With HSE, we obtain for a two-dimensional structure of Sc2Se2Te in R-3m, rhombohedral (2-layer slab) an electron affinity of 4.4 eV.

Calculations on a neutral Pt antisite on the Au site (next to 6 Au, 4 Pd and 2 Pt) in PtPdAu2 in P2/m, monoclinic (relative to the pure elements, supercell of 32 atoms) with GGA-PBE yield an energy of formation of 0.3 eV.

With MACE-MPA-0 (machine-learned potential), we obtain for ZrSc2Ru3P3 in Amm2, orthorhombic a Hill-averaged shear modulus G_H of 85.69 GPa, a Hill Young's modulus E_H of 225.3 GPa, a highest zone-center phonon frequency of the computed cell of 354.7 cm^-1, a Poisson's ratio (Hill) of 0.315, a longitudinal wave velocity of the polycrystalline aggregate of 6.726 km s⁻¹ and a S-wave velocity of the polycrystalline material of 3.498 km s⁻¹.

Calculations on a neutral N vacancy in TiNbN2 in I41/amd (32-atom cell, from the pure elements) with GGA-PBEsol yield an energy of formation of 2.2 eV.

With LDA, we obtain for scheelite-type NaO4I(001) surface (5.7 Å thick) an electron affinity of 6.2 eV.

Calculations on PtPdSi in Amm2 with r²SCAN yield a mean atomic volume of 14 Å^3/atom.

With HSE06@PBE, we obtain for anticotunnite Rb2S a computed largest energy gap near the Fermi level of 3.112 eV and a computed occupied-unoccupied gap of 3.112 eV.

With r2SCAN+rVV10, we obtain for NiAgIn3(11-20) surface in P3m1, trigonal (4.6 Å thick) (remark: doubtful: it includes the strain energy of another functional's geometry) an E_surf of 0.9 J m⁻².

Calculations on Sc5InN6 in P-3m1, trigonal with GGA-PBEsol (remark: doubtful) yield a total (electronic + ionic) dielectric constant of 52.

Calculations on PdNiSi2(010) surface in P21/m, monoclinic (5.1 Å thick) with PET-OMat-S (machine-learned potential) yield an E_surf of 1.4 J m⁻².

With GGA-PBE, we obtain for a (110) film of Ca2SrPBi (about 9 Å thick (on the ordered crystal's own axes)) an a-axis lattice constant of 6.142 Å, a lattice parameter b of 8.650 Å, an average nearest-neighbor distance of 2.928 Å and a z_max − z_min of the atomic positions of 6.230 Å.

Calculations on the (100) surface of W3Mo2 in C2/m (12.8 Å film) with GGA-PBE yield a density of states within about 0.2 eV of the Fermi energy of 0.733 states/eV per atom.

With PBEsol0, we obtain for a substitutional Nd impurity at the Ce site in fluorite CeO2 (1-in-8 replacement) a computed occupied-unoccupied gap of 0.000 eV, a net μ_spin per cell of 2 μB and a maximum site-projected spin moment of 2.565 μB.

Calculations on Cs2PbSnICl5 in Pmmm, orthorhombic with GGA-PBEsol (remark: doubtful: it includes the strain energy of another functional's geometry) yield a ΔE_f of -1.4 eV/atom.

With PET-OMat-S+D3(BJ) (machine-learned potential), we obtain for ordered HgTe0.25S0.75 in P-43m, cubic a S-wave velocity of the polycrystalline material of 1.332 km s⁻¹ and a θ_D from elastic constants of 147.1 K.

With PBE+rVV10L, we obtain for P substituting for N (next to 1 Hf and 5 Zr) in HfZr2N3 in I4/mmm (1 in 15) a density of states within about 0.4 eV of the Fermi energy of 0.319 states/eV per atom.

Calculations on GdGaO3(001) surface in C2/m, monoclinic (17.3 Å thick) with SevenNet-0 (machine-learned potential) yield an E_surf of 1.6 J m⁻².

With LDA, we obtain for ordered Sn0.5Si0.5O2(010) surface in Cmmm, orthorhombic (13.0 Å thick) (remark: doubtful: it includes the strain energy of another functional's geometry) an E_surf of 1.5 J m⁻².

Calculations on PtNi3Si4 in Pm with GGA-PBE (remark: doubtful: it includes the strain energy of another functional's geometry) yield a ΔE_f of -0.5 eV/atom.

Calculations on Mn2FeNi(110) surface in P4/mmm, tetragonal (4.0 Å thick) with MEAM (force field) yield an E_surf of 1.5 J m⁻².

Calculations on the (001) surface of CoPd in Fd-3m (3.8 Å film) with GGA-PBE yield a magnetization M of 1.2 Bohr magnetons per atom.

With HSE06@PBE, we obtain for the (100) surface of anhydrite (CaSO4) in Cmcm (7.0 Å film) an electron affinity of 1.3 eV.

With PBE+D3(BJ), we obtain for In2PBr in Pmn21, orthorhombic an electron effective mass m* of 0.32 m0.

With HSE06@PBE, we obtain for a neutral Ge antisite on the Sn site in ordered Sn0.5Ge0.25Si0.25O2 in C2, monoclinic (24-atom supercell) a computed largest energy gap near the Fermi level of 4.640 eV and a computed occupied-unoccupied gap of 4.640 eV.